Computed values

Sr4SiGeO8 in F222, no. 22, +2.25% shear deformation between [100] and [001] | HSE06 hybrid DFT | mean nearest-neighbor separation: 1.924 angstrom | smallest first-neighbour distance of oxygen: 1.647 angstrom | longest center-to-vertex distance in the O coordination polyhedron: 1.759 angstrom
NbTiCN in P2/m, no. 10, fixed VTiCN cell | DFT (PBEsol) | mean nearest-neighbor separation: 2.064 angstrom | ⟨d_NN⟩ (Nb site, 6-fold coordination): 2.121 angstrom